DFT results

With harmonic transition-state theory on r2SCAN+rVV10//rev-vdW-DF2, we obtain for the reaction TiCpCl3* + SiI3* → TiCpCl2* + SiClI3* on Si-terminated C49-TiSi2(021) (axes a < c < b) (remark: the same calculation in rev-vdW-DF2 missed its lab check on barriers; an adsorbed state has a lower form, perhaps behind a barrier; the surface itself rearranges; an adsorbate has partly split; only an estimate, as no saddle converged; further bonds break past the saddle) a lg(k_f/s⁻¹) at 200 °C, site-normalised, unit coverages of 4.3, a lg(k_f/s⁻¹) at 300 °C, site-normalised, unit coverages of 5.6 and a lg(k_f/s⁻¹) at 400 °C, site-normalised, unit coverages of 6.6.
Calculations on a gain peak (mostly the O-H stretch of OH bonded to Hf) in the infrared difference spectrum (after less before, reacting groups only, field normal to the surface, 20 cm-1 line width) of the step Hf-O-H* + AlMe3 → Hf-O-AlMe2* + CH4 (earlier: HfCl4 binds at O-H and loses Cl as HCl, then H2O replaces the grafted group's Cl with OH, releasing HCl (three times)) on (101) surface of α-cristobalite SiO2 with 4.9 Q³ silanols/nm² (1.6 nm² cell) with r2SCAN+rVV10 (remark: not checked against measurements; the product may have lower forms) yield a height-matched single-line IR intensity gained per simulation cell of 53 km/mol.
With r2SCAN meta-GGA, we obtain for an O atom (bonded to 3 In and 1 Ga; 3.12 Å from the defect) at an O vacancy holding one H (charge +1; as H on metal; the missing O was bonded to 3 In; nearest metals In at 2.1 Å, In at 2.3 Å, In at 2.5 Å, In at 3.1 Å and In at 3.2 Å) in In-Ga-Zn oxide (amorphous, 4:1:1 metal atomic ratio) (remark: such values missed their lab check; a learned potential made the glass; the sign means little, as η is near 1) a C_Q(¹⁷O) of -1.92 MHz and a quadrupolar asymmetry of 0.91.
Calculations on cyclo[CH2CH2CH2CH2CH2CH2CH2CH] adsorbed on an Al/Cu-terminated η2-CuAl(001) slab (axes b < c < a) with rev-vdW-DF2 yield a closest C(ads)–Al(surf) contact of 2.05 Å and a longest C–C bond in the adsorbed species of 1.54 Å.
Calculations on 2H-WSe2 (P63/mmc) doped on the Se site to Br/(Br + Se) = 6.25% (2.0×10²¹ cm⁻³) (bulk layered crystal, periodic array of neutral dopants, at the undoped r2SCAN+rVV10 lattice, no spin-orbit coupling) with HSE06 on r2SCAN+rVV10 geometries (remark: not checked against measurements; the band is ill-defined at some k-points) yield a spectral weight of the unfolded band at the Fermi surface of 65 %, a Br band character at E_F of 4.0 % and a host band weight on the substitution site before doping (at the Fermi surface) of 2.3 %.
With DFT (PBEsol), we obtain for the step running along the [0001] direction on the (10-10) facet of cobalt (Co) (space group P6_3/mmc, no. 194) (unreconstructed, terrace ending in a close pair of planes, one layer high, from the vicinal (3-1-20) surface with terraces 6.1 Å wide, lowest-energy edge termination in PBEsol, whose least coordinated atom is Co with 7 neighbours, mean over the Co atoms with 7 neighbours within 2.92 Å) an atomic shift from the bulk-truncated position perpendicular to the vicinal plane (positive toward the vacuum) of -0.10 Å, a mean signed deviation of bond lengths from their bulk values of -2.1 %, a mean energy of the filled d states (E_F set to zero) of -2.17 eV and a magnetic moment on the atom of 1.85 Bohr magnetons.
With DD-RSH-CAM, we obtain for a Zn_{Ga} center in ordered Ga0.25Al0.75P (space group P-43m, no. 215) (an ordered alloy) (remark: not converged with the cell's size; this method missed its lab check) a (0/-) acceptor level above the valence band of 0.15 eV and a (0/-) acceptor level below the conduction band of 2.31 eV.
With r2SCAN ΔSCF on r2SCAN+rVV10 geometries, we obtain for a surface Zn atom (bonded to 3 O; 1.3 Å below the adsorbate-free surface's top heavy atom) beside reacted AlEt3 (split into C4H10Al (on O) and C2H5 (on Zn)) on hydroxylated wurtzite ZnO(0001), with 5.6 bridging OH per nm² (coverage 0.92 per nm²) (remark: its lab check passed, but had no case like this; the slab has an unscreened polarization field; the slab's own field lowers the top's lines by roughly 0.2 eV against the substrate's; its calibration, in a metal, may not carry over; other products may be lower) a Zn 2p3/2 binding energy (referenced to the vacuum level of the adsorbate-free surface, calibrated to one measured line) of 1024.53 eV.
Calculations on C–SiI2 bond scission in cyclo[C(CH3)(SiI2)CHCHCHCH]* giving (MeCp)* + SiI2* on Si-terminated ZrSi2(021) (lattice axes c < a < b) with rev-vdW-DF2 yield a C-Si bond length in the transition state (breaking bond) of 2.55 Å, a magnitude of the imaginary frequency at the transition state in the rigid-slab approximation of 145 cm⁻¹, a total net Bader charge of the adsorbed species in the TS geometry of -0.99 e and a ΔE_ZPE‡ for the forward reaction of -0.07 eV.
Calculations on the reaction Mo(acac)3* + O* → Mo(acac)2* + CH3C(O)2CHC(CH3)O* on Mo(110) precovered with 6.8 O per nm² (1.75 nm² cell, acac: acetylacetonate) with harmonic transition-state theory on optB88-vdW//rev-vdW-DF2 (remark: the same calculation in rev-vdW-DF2 missed its lab check on clean surfaces' barriers; a lower path, on which other bonds change too, may exist; may be too fast, as any rise to the separated fragments isn't counted) yield a lg(k_f/s⁻¹) at 200 °C, site-normalised, unit coverages of -5.9, a lg(k_f/s⁻¹) at 300 °C, site-normalised, unit coverages of -2.6 and a lg(k_f/s⁻¹) at 400 °C, site-normalised, unit coverages of -0.2.
With RPBE//r2SCAN+rVV10, we obtain for the reaction Sn(NH2)4* → Sn vacancy + Sn(NH2)4(g) at a top Sn atom (originally bonded to 6 F) on SnF4 (001) (1.65 nm² cell) (remark: not checked against measurements; a state may be metastable) an E_des of the etch product of 3.18 eV.
With HSE06 hybrid DFT, we obtain for Nb on Ti's site in rhombohedral BaTiO3 (space group R3m) (remark: a further charge may be stable; this method missed its lab check) a highest thermodynamically stable charge state of 1 e and a q_min (lowest stable charge state) of 0.00 e.
Calculations on the second transition state in the aqueous oxidation of the Ge-Ge bond of GeH2(OH)-GeH3 (a cluster model of germanium) by H2SO5 (3 further explicit waters, etchant at 1 mol/L, its parts already together, multistep oxidation; at this point: H transfer) with ωB97M-V/SMD//B3LYP-D4 yield a Wiberg bond index of the Ge–Ge bond to the leaving group of 0.97, an intrinsic atomic orbital (IAO) charge on the Ge center of 0.65 e and a leaving Ge atom charge (IAO) of 0.29 e.
With r2SCAN+rVV10 on rev-vdW-DF2 geometries, we obtain for an ordered monolayer of the aminosilane C15H33NSi (O-H* + R-SiMe2(NMe2) → O-SiMe2R* + HNMe2, R = undec-10-enyl) on OH-saturated 4H-SiC(0001), each outermost Si carrying one OH (3.05 molecules per nm², 1 per cell) (remark: this kind of calculation missed its lab check; on the hexagonally stacked one of this polytype's two terraces; such changes were mostly too negative; the uncoated slab has two close forms, which differ in work function; the reference surface relaxed to a lower form) a vacuum level shift ΔE_vac on coating, excluding band bending of 0.04 eV.
Calculations on the F-43m InAs host with tin incorporated at 3.12% of the arsenic lattice positions (5.6×10²⁰ cm⁻³) (periodic array of neutral dopants, at the undoped r2SCAN+rVV10 lattice, no spin-orbit coupling) with r2SCAN meta-GGA (remark: the same calculation in HSE06 missed its lab check; the mass is rough, as the band is strongly mixed) yield a m*_opt (holes) of 0.469 m₀ and an unscreened plasma energy ħω_p of 1.28 eV.
With DD-PBE0 on HSE06 geometries, we obtain for an Au_{Al} center in 2H-aluminum nitride (charge -1, spin 1/2, about C3v symmetry, nucleus: N with 3 Al at 1.81 to 1.84 Å and 1 Au at 2.20 Å, 2.2 Å from the atom with the most spin, mean of 3 alike) an isotropic ¹⁴N hfcc of 2.56 MHz, a dipolar hyperfine coupling T of ¹⁴N (A∥ = A_iso + 2T) of 3.27 MHz, a quadrupolar coupling constant C_Q for nitrogen-14 of 1.62 MHz and a ∫(ρ↑ − ρ↓) dV over the atom's Voronoi cell of 0.060 electrons.